Formula  Symmetry  Case  Theory  Remark  Result
I adsorbed on clean Si(111)-2×2 (adatom and rest-atom structure), 2.6 atoms/nm²  -  removal of one surface atom as SiI(g), in-plane supercell area: 1.53 nm2  RPBE//r2SCAN+rVV10  not checked against measurements; a rebuilt layer, which a real surface needn't reach; an upper bound  removal energy (at the easiest site found, with any ligands taken from the surface) 4.15 eV
ZrO2(-111) (monoclinic, fluorinated surface, 18.0 F/nm²)  -  reaction Zr* + 4 F* + 2 HCl(g) → Zr vacancy + ZrF2Cl2(g) + 2 HF(g) at a top Zr atom (originally bonded to 6 F; already out on the surface, 6.4 Å from its lattice site), rebuilt surface, 1.33 nm² simulation cell  rev-vdW-DF2//r2SCAN+rVV10  r2SCAN+rVV10 missed its lab check on which materials etch; the surface has many rebuilt forms, and lower ones may exist; the surface is metastable, as it has a lower form  overall reaction energy per atom removed 2.47 eV
polar orthorhombic (Pca21) HfO2 with Er on 6.25% of the cation sites and compensating vacancies on 1.56% of the O sites  -  (111) film, 0% biaxial strain, Hf30Er2O63 SQS cell, homogeneous polarization switching via Pbcm with O crossing the cation planes  r2SCAN+rVV10  4f levels left out  volume per cation site (at the transition state) 32.91 Å³; computed band gap (at the transition state) 3.80 eV
β-silicon nitride  -  C_Si-Hf_Si pair, charge -2, atom: C with 2 N at 1.31 to 1.38 Å and 1 Si at 2.03 Å, part of the defect  DFT-r2SCAN  -  Bader charge of C (ground state) 0.69 e
the gas-phase protolysis Ti(CH3)Cl3 + (CH3)2NNH2 → Ti(CH3N(CH3)NH)Cl3 + CH4  -  -  ωB97X-D3(BJ)  -  activation entropy at 298 K and 1 bar (from separated reactants, singlet path) -193.9 J/(mol K); zero-point contribution to the activation enthalpy (from separated reactants, singlet path) -1.7 kJ/mol
wet chemical oxidation of the Si-Si bond in silicon (cluster model SiH(SiH3)2-SiH3) by aqueous HO2⁻  -  1 extra explicit H2O, etchant concentration 1 mol/L, multi-step oxidative route  DLPNO-CCSD(T)/CBS//B3LYP-D4 plus ωB97M-V/SMD solvation  this method missed its lab check; with so few waters the barrier may be far off  Gibbs energy barrier at 25 °C (largest rise from the reactants or any minimum reached first) 33.3 kJ/mol; log10 of the Eyring rate per bond in s⁻¹ (25 °C, 1 mol/L of etchant) 7.0
β-gallium oxide  -  C_O-Li_i pair, charge 0, spin 1/2, on the O site with 4 Ga at a mean 2.01 Å, about C1 symmetry, nucleus: Li with 3 O at 1.78 to 1.89 Å, 1 C at 2.17 Å and 2 Ga at 2.27 to 2.33 Å, part of the defect, 2.17 Å from the atom with the most spin  DD-PBE0 on HSE06 geometries  this charge is never the stable one  isotropic ⁷Li hyperfine coupling a -1.04 MHz; axial ⁷Li hyperfine coupling b (A∥ = a + 2b) 1.80 MHz; quadrupole coupling eQVzz/h of ⁷Li -0.26 MHz; net spin on the atom (in its Voronoi cell) 0.004 electrons
reaction Ti(N(CH3)2)3(Cp)* → Ti(N(CH3)2)3* + (Cp)* on N/Ti-terminated TiN(100)  -  -  r2SCAN+rVV10//rev-vdW-DF2  this method puts whole depositions too far uphill  reaction energy (each species adsorbed separately) -1.02 eV
hydroxylated α-Al2O3(0001) surface with 15.3 bridging OH groups per nm²  -  surface O atom (bonded to H and 2 Al, and to Al of the adsorbate; donating 2 H bonds to O; 0.1 Å above the adsorbate-free surface's top heavy atom) beside the adsorbed product of the step O-AlMe(OiPr)* + O3 → O-AlMe(OCMe2-OOOH)* (earlier: AlMe2(OiPr) monomer binds at O-H and loses Me as CH4), at a coverage of 0.73/nm²  r2SCAN ΔSCF on r2SCAN+rVV10 geometries  its lab check passed, but had no case like this; the product may have lower forms  core-level O 1s binding energy (from the vacuum level of the adsorbate-free surface, calibrated to one measured line) 536.26 eV; core-level O 1s binding-energy shift (relative to the substrate's own line) 2.01 eV; initial-state part of the O 1s shift (relative to the substrate's own line) 1.42 eV; final-state (screening) part of the O 1s shift (relative to the substrate's own line) 0.59 eV
amorphous In-Ga-Zn-O (In:Ga:Zn = 4:2:3)  -  O atom (bonded to 2 In and 2 Zn; 2.64 Å from the defect) at an O vacancy (charge +2; the missing O was bonded to 2 In, 1 Ga and 1 Zn; nearest metals In at 2.1 Å, Zn at 2.3 Å, Ga at 2.5 Å, In at 2.7 Å and In at 3.4 Å)  LAK on r2SCAN geometries  such values missed their lab check; a learned potential made the glass  quadrupole coupling C_Q of ¹⁷O 3.08 MHz
osmium  P6_3/mmc  interstitial C diffusion  RPBE on rescaled r2SCAN geometries  the same calculation in r2SCAN missed its lab check on diffusivities  migration barrier for diffusion along [001] (without zero-point energy) 1.35 eV; migration barrier for diffusion along [001] (with zero-point energy from r2SCAN) 1.35 eV
V_O with NH added, near the amorphous HfO2/amorphous InGaZn4O7 interface  -  d_int = 0.6 Å (in a-InGaZn4O7, from interface #1)  DFT-r2SCAN  one site in one model; a nearby site is lower; a lower state of another sort isn't counted; includes a wider rearrangement of the stack; a lower structure may be missing; the passivant doesn't stay bonded at the defect; an unsure charge correction; its depth differs with its charge; not checked against measurements  passivation reaction energy (negative if exothermic) exchanging atoms with N2 molecules and H2 molecules (Fermi level at mid-gap of amorphous InGaZn4O7) -0.64 eV; passivation reaction energy (negative if exothermic) from NH3, releasing H2 (Fermi level at mid-gap of amorphous InGaZn4O7) 0.35 eV
4H-silicon carbide  -  B_Si-Ge_Si pair, 4H polytype, charge 0, spin 1/2, on the hexagonal site of Si and the hexagonal site of Si, about C1 symmetry, nucleus: Si with 4 C at 1.86 to 1.89 Å, 1.86 Å from the atom with the most spin, the higher in isotropic coupling's size of 2 such  DD-PBE0 on HSE06 geometries  -  net spin on the atom (in its Voronoi cell) 0.007 electrons
one Ru atom on a free-standing pristine PtS2 monolayer with the octahedral 1T structure  -  -  rev-vdW-DF2 on r2SCAN+rVV10 geometries  the same calculation in r2SCAN+rVV10 missed its lab check; may not be converged; at its deepest site the atom has taken the place of one Pt, which it pushed off  binding energy (at its deepest site, against the free atom, positive if bound) 4.63 eV
unpassivated (10-10) face of wurtzite ZnO  -  ordered monolayer of the phosphonic acid C11H23O3P (R-PO(OH)2 → RPO3H* + H*, R = undec-10-enyl, H* on a surface anion)  optB88-vdW on rev-vdW-DF2 geometries  not checked against measurements; a small difference, which magnifies errors; at one density or more, a proton has passed between the heads, so the equation gives their average form  reaction energy per added molecule (on going from 2.98 to 3.98 per nm², negative if favourable) -3.3 eV
amorphous Ga-Zn oxide (Ga:Zn = 1:1)  -  Ga atom (neighbours O at 1.83, 1.84 and 1.85 Å; H at 1.66 Å; nearest metal Ga at 3.05 Å; 1.66 Å from the defect) at an O vacancy holding one H (charge 0; as H on metal; the missing O was bonded to 3 Ga; nearest metals Ga at 1.6 Å, Ga at 2.0 Å, Ga at 2.1 Å, Zn at 3.2 Å and Zn at 3.3 Å)  HSE06 on r2SCAN geometries  not checked against measurements; a learned potential made the glass; it may ionize in a larger cell; this method's Ga and In couplings were 30 to 70% too small in two measured radicals; the isotropic part lacks core polarization; this form is never the stable one in HSE06  isotropic ⁶⁹Ga hyperfine coupling 600 MHz; principal ⁶⁹Ga hyperfine value (smallest in size) 563 MHz; principal ⁶⁹Ga hyperfine value (middle in size) 565 MHz; principal ⁶⁹Ga hyperfine value (largest in size) 672 MHz